We ran r²SCAN on Ca3PbAg4Bi4 (Cm) (remark: doubtful: it includes the strain energy of another functional's geometry) and found that its enthalpy of mixing ΔH_mix from the P63mc end members CaAgBi and PbAgBi is 11.17 meV atom⁻¹.